* Ti4CP2 in Pbam: r²SCAN DOS at EF 0.71 per eV per atom
* BaSr2InN in P4/mmm: r2SCAN+rVV10 DOS at EF 0.46 per eV per atom
* Al2Zn2ScLa in P-3m1: r²SCAN DOS at EF 0.53 per eV per atom
* Ga4Sr3Ba2 in P21/c: r²SCAN DOS at EF 0.64 per eV per atom
* PdAs3 in Im-3: r²SCAN DOS at EF 0.55 per eV per atom
* NiIr2Zn in C2/m: r²SCAN DOS at EF 0.76 per eV per atom
* Y2Pt9Al in Cmmm: r²SCAN DOS at EF 0.49 per eV per atom
* SnAgNa2Cl6 in R3: r2SCAN+rVV10 DOS at EF 0.29 per eV per atom
* VTlF2 in R-3m: r2SCAN+U+rVV10 DOS at EF 0.20 per eV per atom
* AsP in R-3m: r2SCAN+rVV10 DOS at EF 0.11 per eV per atom
* AlWV3 in P-1: r²SCAN DOS at EF 0.82 per eV per atom
* Sn2Ni3La in P-62m: r²SCAN DOS at EF 0.59 per eV per atom